Simulation summary

Calculations on a (001) slab of ScNiON [P4/mmm] (ScN termination above NiO, from the bulk band edges) with HSE06 yield an ionization potential of 4.19 eV.

Calculations on a (001) slab of HgCuSCl [Pmma] (Cl termination above Cu2Hg) with r2SCAN+rVV10 yield an occupied surface-state energy referenced to the valence band top of 0.27 eV and a directionally averaged tensile surface stress of 0.5 N/m.